Computed values

tetragonal CsRbK2OI2 (I4mm) / DFT (LDA) / mh* (harmonic average over directions) 1.615 m_e / VRH shear modulus G 6.60 GPa / E_Hill 17.82 GPa / elastic stiffness constant C11 39.10 GPa / elastic stiffness constant C12 16.40 GPa